According to a collision-limit estimate on ωB97M(2)//PBE0-D3(BJ), the gas-phase reaction LaCl3(AsH3) → LaCl3 + AsH3 (remark: not checked against measurements) has a log10 of an upper bound on the high-pressure rate constant in s⁻¹ (200 °C) of 10.6, a log10 of an upper bound on the high-pressure rate constant in s⁻¹ (300 °C) of 11.7 and a log10 of an upper bound on the high-pressure rate constant in s⁻¹ (400 °C) of 12.5. At the RPBE//r2SCAN+rVV10 level, the etch step *MoO + *F → MoOF(g) (the Mo is an adatom, and takes F from the terrace) on Mo(110) + 3.6 F nm⁻² (terrace) (surface unit cell of 1.12 nm²) (remark: not checked against measurements) shows a reaction energy (to the adsorbed products, before desorption) of -0.37 eV and a reaction energy (to the adsorbed product in its lowest form found) of -0.81 eV. At the DFT-r2SCAN level, polar orthorhombic (Pca21) Hf0.5Zr0.5O2 with Be on 3.12% of the cation sites and compensating vacancies on 1.56% of the O sites ((001) film at +2% biaxial strain, one quasi-random Zr16Hf15BeO63 cell) (remark: not checked against measurements) shows a mean static permittivity (at fixed strain) of 26.0, a static permittivity normal to the film (at fixed strain) of 27.3, a mean optical permittivity of 4.76, a static permittivity along the long axis a (at fixed strain) of 20.9, a static permittivity along b (at fixed strain) of 29.8 and a static permittivity along the polar axis c (at fixed strain) of 27.3. According to ωB97X-D3(BJ), gaseous MoOI2⁻ (doublet, anion of: diiodooxomolybdenum) has a Mo-O distance of 1.650 Å, a Mo-I distance (center to ligand) of 2.657 Å, a I-Mo-I angle of 125 degrees and a I-Mo-O angle of 117 degrees. At the r2SCAN with semicore states level, a Zn atom (bonded to 4 O at 1.97 to 2.00 Å) in amorphous In-Ga-Zn-O (In:Ga:Zn = 2:1:2) (defect-free quenched configuration #1) (remark: such values missed their lab check; a learned potential made the glass) shows a quadrupole coupling C_Q of ⁶⁷Zn of 17.1 MHz. According to r2SCAN+rVV10//rev-vdW-DF2, SiF<sub>3</sub>I(a) → SiF<sub>2</sub>I(a) + F(a) on NiSi(111)-Ni/Si (remark: not checked against measurements) has a reaction energy (each species adsorbed separately) of -1.43 eV. At the optB88-vdW//rev-vdW-DF2 level, monoclinic niobium tetrabromide in C2/m (remark: not checked against measurements) shows an energy of formation (from solid Nb and Br₂ gas) of -1.24 eV/atom. At the PBEsol ΔSCF on r2SCAN+rVV10 geometries level, an O atom (bonded to C, and to Ti of the surface) of intact adsorbed acetic acid on bare TiN (100) substrate (surface coverage 0.86 nm⁻²) (remark: not checked against measurements) shows a core-level O 1s binding-energy shift (relative to O bonded to C in gaseous AcOH, after adding the adsorbate-free surface's work function) of -2.70 eV. According to ωB97M-V//PBE0-D3(BJ), the gas-phase reaction BiBr3 → BiBr2 + Br (remark: not checked against measurements) has a bond dissociation enthalpy at 298 K of 230.9 kJ/mol, a Gibbs energy of reaction at 298 K and 1 bar of 190 kJ/mol, a Gibbs energy of reaction at 500 K and 1 bar of 160 kJ/mol and a Gibbs energy of reaction at 700 K and 1 bar of 131 kJ/mol. According to PBE0-D3(BJ), the gas-phase reaction Ta(NtBu)H(NEt2)2 → Ta(NtBu)(NEt2) + HNEt2 (remark: not checked against measurements) has a reaction enthalpy at 298 K of 335.7 kJ/mol and a reaction entropy at 298 K and 1 bar of 200 J/(mol K). According to harmonic transition-state theory on r2SCAN+rVV10//rev-vdW-DF2, the reaction TaCp(CO)3* → TaCp(CO)2* + CO* on Al-terminated Al3Ta(110) (remark: the same calculation in rev-vdW-DF2 missed its lab check on barriers) has a log10 of the forward rate constant in s⁻¹ (200 °C) of -0.6, a log10 of the forward rate constant in s⁻¹ (300 °C) of 1.9, a log10 of the forward rate constant in s⁻¹ (400 °C) of 3.6 and a log10 of the backward rate constant in s⁻¹ (300 °C, per site at unit coverages) of 1.2. At the r2SCAN+rVV10 level, a surface Al atom (bonded to 5 O, and to O of the adsorbate; 1.9 Å below the adsorbate-free surface's top heavy atom) beside intact adsorbed acetic acid on amorphous Al<sub>2</sub>O<sub>3</sub> surface at a coverage of 7.2 OH per nm² (surface coverage 0.90 nm⁻²) (remark: one small patch, and a learned potential made the glass; the surface is metastable, as it has a lower form) shows a shortest bond length Al-O of 1.81 Å, a longest bond length Al-O of 2.21 Å and a bond length Al-O (to the adsorbate) of 1.90 Å. According to harmonic transition-state theory on rev-vdW-DF2, the reaction Ni(CH3C(O)CHC(CH2)O)* → Ni* + CH3C(O)CHC(CH2)O* on Ni(111) (remark: this method missed its lab check on barriers) has a log10 of the forward rate constant in s⁻¹ (200 °C) of 4.1, a log10 of the forward rate constant in s⁻¹ (300 °C) of 5.7, a log10 of the forward rate constant in s⁻¹ (400 °C) of 6.8 and a log10 of the backward rate constant in s⁻¹ (300 °C, per site at unit coverages) of 10.9. According to r2SCAN ΔSCF on HSE06 geometries, an O atom (bonded to 2 Si at 1.64 to 1.66 Å with an angle of 137°; 2.9 Å from the defect's centre; 1.2 Å into the amorphous SiO2 from the interface) at a regular Si-Si bond with added NH (charge 0; 1.4 Å into the Si from the interface) in a stack of Si(001)–SiO<sub>2</sub> interface model 2 (remark: atoms' shifts narrowly missed their lab check; one small model of the interface) has a core-level O 1s binding-energy shift (relative to the mean line inside the amorphous SiO2 without the defect) of -0.35 eV. According to dielectric-dependent range-separated hybrid r2SCAN, I on S's site in free-standing monolayer 2H-WS2 (remark: a further charge may be stable) has a most stable charge with Fermi level in mid gap of 1 e, a highest stable charge of 1 e and a lowest stable charge of -1 e. According to HSE06-D3(BJ)//r2SCAN+rVV10, the reaction P (adatom) + As (top layer) → P (top layer) + As (adatom) (an adatom's exchange into the top layer) on GaAs(110) clean surface (surface cell area 1.35 nm²) (remark: not checked against measurements; a lower path may exist) has an activation barrier of 0.63 eV and a reverse barrier of 0.68 eV. At the HSE06 ΔSCF on r2SCAN+rVV10 geometries level, a C atom (in C3H8ClOSi; bonded to 3 H and C) of the adsorbed product of the step O-Si(nPr)Cl2* + H2O → O-Si(nPr)Cl(OH)* + HCl (earlier: Si(nPr)Cl3 binds at O-H and loses Cl as HCl) on amorphous SiO<sub>2</sub> surface at a coverage of 4.1 OH per nm² (surface coverage 0.69 nm⁻²) (remark: its lab check passed, but had no case like this; one small patch, and a learned potential made the glass; the surface is metastable, as it has a lower form; the product may have lower forms) shows a core-level C 1s binding energy (from the vacuum level of the adsorbate-free surface, calibrated to one measured line) of 290.13 eV. According to optB88-vdW//rev-vdW-DF2, SiI3N(CH3)2 adsorbed on Si-terminated TaSi2(10-12) (remark: the same calculation in rev-vdW-DF2 missed its lab check) has an adsorption energy (negative if bound) of -1.01 eV and a formation energy (against CH4(g), NH3(g), SiH4(g), HI(g) and H2(g)) of -1.77 eV. At the r2SCAN-D4/SMD//B3LYP-D4 level, aqueous-phase scission of the silicon–oxygen bond in Si(OH)F<sub>2</sub>-OSi(OH)<sub>3</sub> (a molecular model for SiO<sub>2</sub>) by the HF<sub>2</sub>⁻ ion (plus 3 explicit H2O, etchant conc. 1 M, proceeding associatively) (remark: this method missed its lab check) shows a Gibbs energy barrier at 25 °C (largest rise from the reactants or any minimum reached first) of 46.0 kJ/mol and a log10 of the Eyring rate per bond in s⁻¹ (25 °C, 1 mol/L of etchant) of 4.7. At the r2SCAN+rVV10 + harmonic transition-state theory on rescaled r2SCAN geometries and vibrations level, H hopping between interstitial positions in tetragonal copper dialuminide in I4/mcm (direction of maximum diffusivity [001], in H<sub>2</sub> at 1 bar, extrapolated from infinite dilution, quantum tunneling and compound phases not considered) (remark: not checked against measurements; in at least one functional the barrier is too small to resolve; rough, as the barrier is comparable to kT) shows a log10 of the permeability in atoms/(m s) (100 °C) of 12.8, a log10 of the permeability in atoms/(m s) (400 °C) of 15.3 and a log10 of the permeability in atoms/(m s) (800 °C) of 16.5. At the HSE06 (relaxed in HSE06) level, amorphous indium zinc oxide (2:1 In:Zn) with one O replaced by N (on a fourfold-coordinated O site with In (2.09, 2.22, 2.25 Å) and Zn (2.47 Å) neighbors in the pristine host) (remark: a learned potential made the glass; not checked against measurements, and a related check on crystals missed; one site in one model; includes a lasting rearrangement of the glass) shows a transition level below conduction band (0/-1) of 0.98 eV, a transition level above valence band (+1/-1) of 1.97 eV and a transition level above valence band (0/-1) of 0.96 eV. According to PBE0-D3(BJ)/SMD//B3LYP-D4, Si–O bond scission by OH⁻(aq) in the As-doped oxide cluster model SiF<sub>3</sub>-OAs(OH)<sub>2</sub> (plus 3 explicit H2O, etchant conc. 1 M, proceeding associatively) (remark: this method missed its lab check; the change with temperature is unreliable) has a log10 of the Eyring rate per bond in s⁻¹ (80 °C, 1 mol/L of etchant) of 3.7. At the r2SCAN+rVV10//rev-vdW-DF2 level, the reaction HCl* → Cl* + H* on Co/Si-terminated CoSi(100) precovered with 8.5 Cl per nm² (1.17 nm² surface supercell) (remark: not checked against measurements; the surface itself rearranges; the layer rearranges into a higher form than its reference, and a lower one may exist; the slab's lower magnetic state isn't used) shows a reaction energy (each species adsorbed separately) of 0.29 eV. According to rev-vdW-DF2, adsorbed SiH<sub>4</sub> on bare Ti(0001) (coverage 0.84 per nm², reacted: split into SiH (on Ti) and 3 × H (on Ti), 3 Si-H bonds opened) (remark: the program warned about an electronic state) has a shortest bond from adsorbate Si to surface Ti of 2.51 Å. According to scalar-relativistic ωB97M-V, an isolated system of one neutral silicon atom and one neutral calcium atom (lowest-energy state found, with respect to the isolated atoms) (remark: not checked against measurements) has an interaction energy (1 Å apart) of 80.91 eV, an interaction energy (1.1 Å apart) of 52.27 eV, an interaction energy (1.2 Å apart) of 33.95 eV, an interaction energy (1.3 Å apart) of 22.34 eV, an interaction energy (1.4 Å apart) of 14.96 eV and an interaction energy (1.5 Å apart) of 10.20 eV. According to harmonic transition-state theory on rev-vdW-DF2, dissociation of adsorbed SiCl<sub>3</sub> into adsorbed SiCl<sub>2</sub> and an adsorbed Cl atom on Si-terminated PtSi(011) (axes b < a < c) (remark: this method missed its lab check on barriers) has a log10 of the forward rate constant in s⁻¹ (200 °C) of 8.9, a log10 of the forward rate constant in s⁻¹ (300 °C) of 9.5, a log10 of the forward rate constant in s⁻¹ (400 °C) of 10.0 and a log10 of the backward rate constant in s⁻¹ (300 °C, per site at unit coverages) of 6.2. At the r2SCAN + T-matrix and Boltzmann transport level, Cr on Si's site in β-Si3N4 in P63/m (neutral, 2 unpaired electrons, 1e20 defects/cm³, averaged over directions) (remark: this method missed its lab check; leaves out scattering by the defect's spin or reorientation; this method makes the pure crystal's conductivity far too high) shows a lattice thermal conductivity at 200 K of 158 W/(m K), a lattice thermal conductivity at 400 K of 81.3 W/(m K) and a lattice thermal conductivity at 600 K of 56.2 W/(m K). At the r2SCAN ΔSCF on r2SCAN+rVV10 geometries level, a surface Rh atom (bonded to 9 Rh, and to Nb of the adsorbate; 0.1 Å above the adsorbate-free surface's top heavy atom) beside reacted NbCl5 (split into Cl4Nb (on Rh) and Cl (on Rh)) on pristine Rh(111) (surface coverage 1.01 nm⁻²) (remark: its lab check passed, but had no case like this; other products may be lower) shows a core-level Rh 3d5/2 binding energy (from the Fermi level, calibrated to one measured line) of 307.36 eV, a core-level Rh 3d5/2 binding-energy shift (relative to the substrate's own line) of 0.14 eV, an initial-state part of the Rh 3d5/2 shift (relative to the substrate's own line) of -0.23 eV and a final-state (screening) part of the Rh 3d5/2 shift (relative to the substrate's own line) of 0.37 eV. According to r2SCAN+rVV10, the removal of one surface atom as SiO(g) on H-terminated Si<sub>0.5</sub>Ge<sub>0.5</sub>(100)-(2×1) (one H per dimer atom) after adsorption of 6.5 O atoms/nm² (surface unit cell of 1.23 nm²) (remark: not checked against measurements; a rebuilt layer, which a real surface needn't reach; an upper bound; one random arrangement of the alloy) has a removal energy (at the easiest site found, with any ligands taken from the surface) of 4.24 eV. According to transition-state theory on rev-vdW-DF2//r2SCAN+rVV10, dimethylbis(methylcyclopentadienyl)hafnium adsorbed on a full inhibitor layer of acetic acid (bound by AcOH + OH* → C2H3O2* + H2O; 6.7 per nm²), less one molecule per cell, on a-HfO<sub>2</sub> with a surface OH coverage of 6.7 per nm² (1.19 nm² surface unit cell) (remark: not checked against measurements; one patch of a glass that a learned potential made; with estimated vibrations) has a Arrhenius activation energy of molecular desorption (250 °C) of 0.58 eV, a log10 of the rate constant of molecular desorption in s⁻¹ (150 °C) of 11.4 and a log10 of the rate constant of molecular desorption in s⁻¹ (250 °C) of 12.8. According to TASK on r2SCAN+rVV10 geometries, 2H-MoSe<sub>2</sub>:Ta (P63/mmc, 12.5% Mo-site substitution, [Ta] = 2.0×10²¹ cm⁻³) (bulk layered compound, periodic impurities in the neutral charge state, lattice vectors from r2SCAN+rVV10 before doping, SOC off) (remark: not checked against measurements) has a shift of the valence band edge on doping (aligned at the host's cores) of 0.197 eV, a spectral weight kept by the valence band edge of 89 %, a share of the valence band edge on Ta of 9.0 %, a spin splitting of the valence band edge (minority minus majority) of 0.055 eV, a shift of the conduction band edge on doping (aligned at the host's cores) of 0.088 eV and a spectral weight kept by the conduction band edge of 90 %. According to LAK on r2SCAN geometries, an H atom (of a hydroxyl; nearest O at 0.993 and 1.71 Å; its O has Ga at 1.97 Å (which has 4 O), In at 2.23 Å (5 O), In at 2.58 Å (6 O)) at interstitial H (charge -1; as a hydroxyl; nearest metals Ga at 2.3 Å, Ga at 2.5 Å, In at 2.7 Å, In at 2.9 Å and Ga at 2.9 Å) in a-InGaZnO<sub>4</sub> (cooling rate 3 K/ps) (remark: such values missed their lab check, which had only other elements; a learned potential made the glass; it may ionize in a larger cell; metals trap two of the electrons, and in HSE06 such forms are almost never as stable as charge +1; includes a lasting rearrangement of the glass) has a quadrupole coupling C_Q of ²H of 0.213 MHz and a field-gradient asymmetry η of 0.09.